| Crystal | Symmetry | Case | Theory | Remark | Result |
|---|---|---|---|---|---|
| Al(CH3)2F adsorbed on Al-terminated NiAl(100) | - | - | rev-vdW-DF2 | some starts fell apart, so it may be short-lived | ΔZPVE on adsorption 0.01 eV; q_ads (Bader) -0.37 e; work function change upon adsorption at one adsorbate per 1.0 nm² 0.30 eV; upper end of the adsorbate's harmonic vibrational spectrum 2989 cm-1 |
| β-silicon nitride | P6₃/m, hexagonal | oxygen–silicon defect pair (O_N–Si_N), charge -1, spin 1/2, on the N site with 3 Si at a mean 1.74 Å and the N site with 3 Si at a mean 1.74 Å, about C1 symmetry, nucleus: Si with 3 N at 1.75 to 1.78 Å, with the most spin | HSE06 | the isotropic part lacks core polarization | ²⁹Si A-tensor principal component of least magnitude -1011 MHz; intermediate-magnitude principal value of the ²⁹Si hyperfine tensor -1012 MHz; silicon-29 hyperfine interaction along the principal axis of strongest coupling -1157 MHz |
| α-cristobalite SiO2(101) with 4.9 single silanols per nm² | - | reaction O-W(NtBu)2(NMe2)* + H → O-W(NtBu)2* + HNMe2 (ligand's removal by a hydrogen atom; following O-H* + W(NtBu)2(NMe2)2 → O-W(NtBu)2(NMe2)* + HNMe2; the grafted W is bonded to one O of the surface), 1.63 nm² cell | r2SCAN+rVV10 | not checked against measurements; the surface has already gained unpaired spins | E(pre-reaction complex) − E(surface) − E(gas-phase reactant) -0.97 eV |
| aqueous cleavage of the Si-Si bond of SiH(OSiH3)2-SiH3 (a cluster model of silicon's native oxide) by F⁻ with NH4⁺ | - | 1 M pre-complexed etchant, +3 explicit H2O, associative route | PBE0-D3(BJ)/SMD//B3LYP-D4 | this method missed its lab check | Gibbs energy change ΔG for forming the prereaction complex from the separated reactants at 25 °C 27.7 kJ mol⁻¹; Gibbs free energy of the first transition state (Si-F bond formation) relative to the separated reactants at 25 °C 43.4 kJ mol⁻¹; relative free energy ΔG of the adduct IM1 at 25 °C (separated reactants taken as zero) 30.6 kJ mol⁻¹; relative Gibbs energy of TS2 (Si-Si cleavage, 25 °C, separated reactants = 0) 62.1 kJ mol⁻¹; G_rel of intermediate 2 after bond scission and attachment of a new group to the center (25 °C, reference: separated reactants) 48.2 kJ mol⁻¹; Gibbs energy ΔG of transition state 3 (involving 2 hydrogen transfers) at 25 °C referenced to the reactants at infinite separation 57.2 kJ mol⁻¹ |
| oxygen vacancy with an added nitrogen atom near the interface of HfO₂ deposited on GaN(0001) | - | interface 1, GaN (0001) (Ga face)/amorphous HfO₂, d = 0.8 Å into the HfO₂ | TASK | one site in one model; shallow levels aren't counted; includes a wider rearrangement of the stack; a more oxidized form may be more stable | preferred charge state in the p-type limit (Fermi level at the GaN VBM) 3 e; favored charge state under n-type-limit conditions, E_F = E_C of GaN -1 e |
| SiCl₄ adsorbed on Si-terminated PtSi(011) (b < a < c) precovered with 5.1 F nm⁻² | - | in-plane cell area 1.58 nm² | RPBE//rev-vdW-DF2 | the same calculation in rev-vdW-DF2 missed its lab check on clean surfaces | adsorption energy, with more negative values meaning stronger binding 0.32 eV; coverage-induced change in adsorption energy from the clean surface (positive if weaker) 0.08 eV |
| the gas-phase protolysis Pt(MeCp)(CH3)2(OH) + H2O → Pt(MeCp)(CH3)(OH)2 + CH4 | - | - | transition-state theory with Eckart tunneling on ωB97M-V//ωB97X-D3(BJ) | this method missed its lab check on rates | log10 of the per-collision reaction probability at 100 °C in the high-pressure limit -28.5; log10 of the per-collision reaction probability at 200 °C in the high-pressure limit -23.6; log10 of the per-collision reaction probability at 300 °C in the high-pressure limit -20.4; log10 of the per-collision reaction probability at 400 °C in the high-pressure limit -18.0 |
| amorphous In-Ga mixed oxide with a molar In-to-Ga ratio of 1:2 | - | In atom (bonded to 6 O; 3.50 Å from the defect) at an O vacancy holding one H (charge -1; as H on metal; the missing O was bonded to 3 Ga; nearest metals Ga at 2.0 Å, Ga at 2.0 Å, Ga at 2.6 Å, In at 3.2 Å and Ga at 3.3 Å) | r2SCAN | such values missed their lab check, which had only other elements; a learned potential made the glass; metals trap two of the electrons, and in HSE06 such forms are almost never as stable as charge +1; the sign means little, as η is near 1 | ¹¹⁵In NMR quadrupolar coupling parameter C_Q -276 MHz; quadrupole asymmetry parameter η 1 |
| AlN(0001), with three F for every four top Al atoms | - | surface Al atom (bonded to F and 3 N; 1.7 Å below the adsorbate-free surface's top heavy atom; one of 3 alike) beside intact adsorbed SiMe3(NMe2), coverage 1.00 per nm² | PBEsol ΔSCF on r2SCAN+rVV10 geometries | its lab check passed, but had no case like this; the slab has an unscreened polarization field; the slab's own field lowers the top's lines by roughly 0.55 eV against the substrate's; its calibration, in a metal, may not carry over; a bond of the surface opens | E_B(Al 2p3/2) (adsorbate-free surface E_vac = 0, calibrated to one experimental line) 79.43 eV |
| WC (tungsten carbide) | P6̄m2, hexagonal | WC-type, (101̄0)[0001] shear, other stress components relaxed | r2SCAN | - | strain perpendicular to the slip plane at a shear strain of 15.1% 2.0 %; strain perpendicular to the slip plane at a shear strain of 17.5% 2.7 % |
| Ge dangling bond back-bonded to two Ge and one O near the SiO₂/Ge(001) interface | - | 0.6 Å into the Ge from interface 1, total charge 0, reaction: Ge• + HCl → Ge-Cl + H | r2SCAN | one path at one site in one model; a route with other bond changes is lower; the released atom ends up bonded, not free; an end point may not be fully relaxed; may include a change elsewhere in the stack; more than one step, with one saddle converged; the path dips below its start; only H's modes are counted; not checked against measurements | change in forward barrier height due to zero-point energy, for hydrogen -0.128 eV; zero-point energy contribution to the forward reaction barrier for deuterium -0.090 eV; zero-point vibrational energy correction to the reverse activation barrier, ordinary hydrogen (¹H) -0.108 eV; ΔZPE‡_rev (D) -0.077 eV; reaction ZPE change, products minus reactants, with ¹H -0.020 eV; ZPE correction to the reaction energy (D) -0.014 eV |
| CH₃CH₂CH₃* → CH₃CH₂CH₂* + H* on the Si-terminated Mo₅Si₃(110) surface | - | - | harmonic transition-state theory on r2SCAN+rVV10//rev-vdW-DF2 | the same calculation in rev-vdW-DF2 missed its lab check on barriers | 200 °C forward rate constant, log10(k/s⁻¹) 2.0; 300 °C forward rate constant, log10(k/s⁻¹) 3.6; 400 °C forward rate constant, log10(k/s⁻¹) 4.8; log10 of the reverse reaction rate per site in s⁻¹ at unit coverages and 300 °C 1.5; reactive sticking coefficient at 300 °C (log10) -8.6 |
| alpha-Al2O3 | R-3c | Ga on Al's site next to Ga on Al's site, charge -1, spin 1/2, about C1 symmetry, nucleus: O with 2 Al at 1.80 to 1.89 Å and 1 Ga at 1.86 Å, 2.29 Å from the atom with the most spin | DD-PBE0 on HSE06 geometries | this charge is never the stable one | ¹⁷O isotropic hyperfine coupling constant -71.2 MHz; axial component of the ¹⁷O hyperfine tensor, (A∥ − A_iso)/2 -6.27 MHz; ¹⁷O quadrupolar coupling constant C_Q -3.26 MHz; net spin within the atom's Voronoi cell 0.046 electrons |
| Al(N(CH₃)₂)(C₂H₅)₂ on Al-terminated D0_23 ZrAl₃(110) | - | - | rev-vdW-DF2 | some starts fell apart, so it may be short-lived | Al–N bond distance in the adsorbate 2.02 Å; C–N bond distance in the adsorbate 1.48 Å |
| splitting of Si(OH)₃–CH₃ (a cluster mimicking low-k organosilica) at the Si–C bond by HF₂⁻ under aqueous conditions | - | extra explicit waters: 6, etchant: 1 M, mechanism: associative | PBE0-D3(BJ)/SMD//B3LYP-D4 | this method missed its lab check | Gibbs free energy barrier at 25 °C (largest rise from the reactants or any preceding minimum) 154.0 kJ mol⁻¹; log10 of the Eyring rate constant per bond (s⁻¹) at 25 °C and 1 M etchant -14.2 |
| MgZnO₂ (Pmc21) with 6.25% of the O sites occupied by Cl (2.6×10²¹ cm⁻³) | - | ordered alloy, periodic array of neutral dopants, site beside 2 Mg and 2 Zn, at the undoped r2SCAN lattice, site symmetry m, no spin-orbit coupling | HSE06 on r2SCAN geometries | not checked against measurements; another form is close in energy, and other methods may prefer it | Fermi level referenced to the CBM in the charged, jellium-compensated undoped cell with as many conduction electrons 1.692 eV |
| anatase (titanium dioxide) | - | manganese substituting for titanium, charge -2, spin 5/2, about D2d symmetry, nucleus: Mn with 6 O at 2.05 to 2.19 Å, part of the defect and with the most spin | PBEsol on HSE06 geometries | transition-metal guests' couplings missed their lab check; the orbital term is left out, and may be large | ⁵⁵Mn isotropic hyperfine coupling constant -127 MHz; uniaxial hyperfine parameter b of manganese-55 (defined by A∥ = a + 2b) 2.10 MHz |
| the gas-phase protolysis Sn(CH3)(NH2)3 + NH3 → Sn(NH2)4 + CH4 | - | - | transition-state theory with Eckart tunneling on PW6B95-D3(BJ)//ωB97X-D3(BJ) | the same calculation in ωB97M-V missed its lab check on rates | base-10 logarithm of the limiting high-pressure rate constant k_∞ in cm³ molecule⁻¹ s⁻¹ at 100 °C -35.5; base-10 logarithm of the limiting high-pressure rate constant k_∞ in cm³ molecule⁻¹ s⁻¹ at 200 °C -31.1; base-10 logarithm of the limiting high-pressure rate constant k_∞ in cm³ molecule⁻¹ s⁻¹ at 300 °C -28.2; base-10 logarithm of the limiting high-pressure rate constant k_∞ in cm³ molecule⁻¹ s⁻¹ at 400 °C -26.1 |
| threefold-coordinated In atom (two As neighbors, one O neighbor, one dangling bond) near the Al₂O₃/In-terminated InAs(001) interface | - | 0.7 Å into the InAs from interface 2, the lower cation-terminated (001) face of InAs against Al2O3, total charge 0, reaction: In• + NH3 → In-NH2 + H | HSE06 | one path at one site in one model; the released atom ends up bonded, not free; a carrier stays in the bands, so the reacting atoms have another charge; not checked against measurements | energy of reaction (final minus initial state) 1.25 eV |
| bare SrO-terminated tetragonal SrTiO₃(001) after adsorption of 7.4 HF per nm² | - | surface area of 1.21 nm² per cell | r2SCAN+rVV10 | a rebuilt layer, which a real surface needn't reach; from a provisional projection | initial-state average ICOHP of the back bonds to O left unbroken, for surface Sr that gains 2 added F neighbors -0.63 eV; mean ICOHP of the intact Sr–O back bonds after modification, for surface Sr bonded to 2 added F -0.54 eV |
| Si(100)-(2×1) fully terminated by H–Si–Si–OH dimers, all oriented the same way along the row | - | reaction O-H* + O-SiH(NMe2)2* → (O)2SiH(NMe2)* + HNMe2 (later ligand exchange; following O-H* + SiH(NMe2)3 → O-SiH(NMe2)2* + HNMe2; the grafted Si is bonded to one O of the surface), in-plane supercell area of 1.18 nm² | r2SCAN+rVV10 | so low a frequency is only rough | lower bound on the imaginary frequency of the transition state 134 cm-1 |
| NH₂/H-terminated GaN(101̄0) (one NH₂ on each top-layer Ga, one H on each top-layer N) | - | surface N atom (bonded to 2 H and Ga, and to Hf of the adsorbate; 0.1 Å above the adsorbate-free surface's top heavy atom; one of 2 alike) beside intact adsorbed HfCl4, coverage 1.01 × 10¹⁴ cm⁻² | r2SCAN ΔSCF on r2SCAN+rVV10 geometries | its lab check passed, but had no case like this | E_B(N 1s) (adsorbate-free surface E_vac = 0, calibrated to one experimental line) 402.69 eV; XPS chemical shift of N 1s from the substrate component 1.62 eV; initial-state term of ΔE_B(N 1s) relative to the substrate line 0.34 eV; final-state component of the N 1s CLS (referenced to the substrate line) 1.28 eV |
| a single Al adatom on Ag(100) | - | - | transition-state theory on RPBE with r2SCAN+rVV10's prefactor | the same calculation in r2SCAN+rVV10 missed its lab check on barriers | Γ_hop per path in the easiest direction at 25 °C 7100 s⁻¹; Γ_hop per path in the easiest direction at 100 °C 440000 s⁻¹; Γ_hop per path in the easiest direction at 250 °C 5e+07 s⁻¹; Γ_hop per path in the easiest direction at 400 °C 6.8e+08 s⁻¹ |
| RuAl (ruthenium aluminide) | Pm3̄m, cubic | rhenium diffusion by exchange with a vacancy, replacing aluminum, with an aluminum-site vacancy as its partner | PBEsol on r2SCAN geometries | the same calculation in r2SCAN missed its lab check; the vacancy wasn't relaxed in its final electronic state | activation energy of diffusion at a fixed vacancy concentration 4.58 eV |